Calculated properties

La3GaO6 (space group Cmc21); r2SCAN; formation energy -3.34 eV/atom
BiO₃Sc (space group R3c); r2SCAN; formation energy -2.54 eV/atom
GeZr₃ (space group P4₂/n); r2SCAN; formation energy -0.60 eV/atom
Cu₂S₄SnTl₂ (space group Ibam); r2SCAN; formation energy -0.41 eV/atom